According to ωB97M-V/SMD//B3LYP-D4, the water-induced splitting of the Si–N linkage of SiF3-NHSiH3 (a molecular model of silicon nitride) in aqueous media (A-type (associative) path, +1 explicit H2O, neat water) (remark: this method missed its lab check) has a Gibbs free energy of the reactant complex relative to the separated reactants at 25 °C of 17.9 kJ mol⁻¹, a Gibbs free energy change at 25 °C from the separated reactants to transition state 1 (Si-O bond-forming step) of 20.1 kJ mol⁻¹, a Gibbs free energy of the first intermediate (adduct) relative to the separated reactants at 25 °C of 12.0 kJ mol⁻¹, a ΔG‡ of TS2 (2 H transfers) measured from the separated reactants at 25 °C of 56.9 kJ mol⁻¹, a ΔG of the second intermediate vs. separated reactants (adduct, 25 °C) of -19.8 kJ mol⁻¹ and a Gibbs free energy change from the separated reactants to the product complex at 25 °C of -42.9 kJ mol⁻¹. At the r2SCAN on HSE06 geometries level, Mg on C's site next to interstitial H in C (space group Fd-3m) (charge +1, spin 1, about C3v symmetry, nucleus: C with 4 C at 1.52 to 1.55 Å, 2.28 Å from the atom with the most spin, mean of 6 alike) shows an atomic spin population (Voronoi partitioning) of 0.041 electrons. At the HSE06 on r2SCAN geometries level, a Zn atom (bonded to 5 O; to 4 O without the defect; 3.66 Å from the defect) at an O vacancy with one H 3.7 Å away (charge +1; as H on metal; the missing O was bonded to 3 In and 1 Zn; the metals nearest to the vacant site are Zn at 1.6 Å, In at 2.1 Å, In at 2.6 Å, Zn at 3.0 Å and In at 3.0 Å) in amorphous In-Ga-Zn oxide (In:Ga:Zn = 5:1:3) (remark: such values missed their lab check; a learned potential made the glass) shows a ⁶⁷Zn C_Q of 35.2 MHz. According to transition-state theory with Eckart tunneling on ωB97M-V//ωB97X-D3(BJ), the gas-phase ligand exchange Ru(CH3)Cp(CO)2 + AlCl3 → Ru(CH3)Cl(CO)2 + AlCpCl2 (remark: not checked against measurements; in ωB97M-V at 300 °C it's limited by the products' separation, so only an upper bound; a lower saddle may exist) has a log10 k_HPL at 100 °C (k in cm³/molecule/s) of -31.8, a log10 k_HPL at 200 °C (k in cm³/molecule/s) of -26.6, a log10 k_HPL at 300 °C (k in cm³/molecule/s) of -23.2 and a log10 k_HPL at 400 °C (k in cm³/molecule/s) of -20.8. At the r²SCAN level, vacancy-mediated Ga diffusion in cubic Al (space group Fm-3m) (substituting for Al, as a complex with a vacant Al site) (remark: not checked against measurements) shows a migration barrier in all three dimensions of 0.78 eV, an energy of the highest solute–vacancy exchange transition state above the lowest-energy solute–vacancy pair of 0.45 eV and a solute–vacancy binding enthalpy at 0 K (positive when the pair is bound) of 0.10 eV. At the HSE level, the W–F complex (W(Hf)–F(O)) in HfZrO4 (space group Pc) (polar orthorhombic phase, Hf and Zr in alternate (001) planes, charge +1, spin 1, on the O site with 2 Hf and 1 Zr at a mean 2.11 Å, about C1 symmetry, nucleus: Zr with 7 O at 2.03 to 2.29 Å, 3.38 Å from the atom with the most spin) shows an atomic spin population (Voronoi partitioning) of 0.005 electrons, a spin-up minus spin-down s occupation in the atom's PAW sphere of 0.003 electrons and a d contribution to the site's PAW-sphere spin magnetisation of 0.003 electrons. At the DD-PBE0 level, O interstitial in amorphous In-Ga-Zn-O (In:Ga:Zn = 2:1:2) (at a site where it rests at charge 0 as a peroxide ion, with O bonded to Zn at 2.10 Å, In at 2.20 Å, In at 2.23 Å, and O bonded to In at 2.30 Å, In at 2.41 Å, In at 2.44 Å) (remark: a learned potential made the glass; not checked against measurements, and a related check on crystals missed; one site in one model) shows a transition level (0/2−) below Ec of 1.28 eV and a transition level (0/2−) above Ev of 1.96 eV. According to r²SCAN, O_i point defect near the interface of a-HfO2 on a-In3GaZn2O8 (0.8 Å from interface 2 in the amorphous HfO2 layer, with 3 Hf and 1 Zn nearest neighbors at charge 0 versus 3 Hf and 1 Zn at charge -2) (remark: one site in one model; a metastable level in HSE06; the same calculation in HSE06 missed its lab check) has a 0/-1 trap level above the valence band edge of amorphous In3GaZn2O8 of 1.05 eV and a -1/-2 trap level above the valence band edge of amorphous In3GaZn2O8 of 0.89 eV. At the binary-encounter-Bethe (BEB) theory on G0W0 levels//ωB97X-D3(BJ) level, gaseous MoCl3Br (name: bromotrichloromolybdenum) (remark: not checked against measurements) shows a rate coefficient for ionization by electron impact (Maxwell–Boltzmann distribution, k_BT_e = 2 eV) of 4.6e-16 m³/s, a rate coefficient for ionization by electron impact (Maxwell–Boltzmann distribution, k_BT_e = 3 eV) of 4e-15 m³/s, a rate coefficient for ionization by electron impact (Maxwell–Boltzmann distribution, k_BT_e = 5 eV) of 2.7e-14 m³/s and a rate coefficient for ionization by electron impact (Maxwell–Boltzmann distribution, k_BT_e = 10 eV) of 1.4e-13 m³/s. According to HSE, a Rh-for-Zr substitution (Rh(Zr)) in m-ZrO2 (charge state 0, total spin 1/2, approximate point group C1) has an integrated spin density summed over all O sites of 0.29 electrons, an integrated spin density summed over all Rh sites of 0.71 electrons and an integrated spin density summed over all Zr sites of 0.01 electrons. According to r2SCAN+rVV10, the etch step (*O)3Si(OSi(CH3)3) + HCl(g) → (*O)3SiCl + Si(CH3)3(OH)(g) (HCl replacing OSi(CH3)3) on a-SiO2 with 2.1 OSiMe3/nm² and 2.1 OH/nm² (Si center with Si-O distances of 1.59, 1.61, 1.65 and 1.65 Å before reaction, 1.59 Å bond cleaved, 1.45 nm² simulation cell) (remark: one patch of a glass that a learned potential made; one site of one small amorphous model; the saddle covers only a later part of the step; charges from the smooth valence density) has a net Bader charge on the Si atom involved in the reaction at the transition state of 3.16 e, a net Bader charge on the O atom involved in the reaction at the transition state of -1.49 e, a net Bader charge on the Cl atom involved in the reaction at the transition state of -0.75 e and a net Bader charge on the H atom involved in the reaction at the transition state of 0.66 e. At the PBEsol on r2SCAN geometries level, the recoil ejection of Cl from the surface of chlorinated rutile TiO2(110), with 2.6 terminal Cl and 2.6 bridging Cl per nm² (outermost Cl atom with 1 Cl-Ti bond to the surface, recoil along the outward surface normal, 1.15 nm² cell, 0 K) (remark: not checked against measurements) shows an energy to remove a neutral Cl atom to infinity without relaxation of 4.28 eV. According to PBEsol on rescaled r2SCAN geometries, S trapped at a vacancy of Co in CoSi (space group P213) (S next to 3 Co and 5 Si) (remark: not checked against measurements; the small cell strains the interstitial, raising its energy) has an Eb of interstitial S to the vacancy (no ZPE, Eb > 0 for attraction) of 3.39 eV and a S–vacancy binding energy (relative to interstitial S, positive for attraction, with r2SCAN ZPE correction) of 3.42 eV. At the DD-PBE0 on HSE06 geometries level, Ge on La's site next to Ge on La's site in hexagonal La2O3 (space group P-3m1) (charge -1, spin 1/2, about C1 symmetry, nucleus: Ge with 3 O at 1.93 to 1.97 Å, part of the defect, 4.18 Å from the atom with the most spin) (remark: this charge is never the stable one) shows a germanium-73 quadrupole coupling constant (QCC) of 66.2 MHz and an atomic spin population (Voronoi partitioning) of 0.000 electrons. According to HSE, nitrogen substituting for oxygen near the interface of amorphous Al2O3 on amorphous InGaZnO4 (z = 0.4 Å into a-Al2O3 (z = 0 at interface 2), bonding neighbors: 2 Al, 2 In) (remark: one site in one model; a metastable level; this method missed its lab check) has a vertical charge transition level above the VBM of amorphous InGaZnO4 (charge 0 → -1) of 3.11 eV, a reorganisation energy released in charge state -1 after vertical charge transition from 0 of 1.40 eV, a vertical charge transition level above the VBM of amorphous InGaZnO4 (charge -1 → 0) of 0.55 eV, a reorganisation energy released in charge state 0 after vertical charge transition from -1 of 1.16 eV and a total mass-weighted displacement, 0/-1 of 3.8 amu^½ Å. According to TASK, a near-interface V_P-H defect in a pseudomorphic In0.5Ga0.5As/InP(001) heterostructure (at a depth of 2.3 Å in the InP from interface 1) (remark: one site in one model; a metastable level in HSE06; the same calculation in HSE06 missed its lab check) has a +2/+1 CTL relative to the In0.5Ga0.5As VBM of 0.35 eV.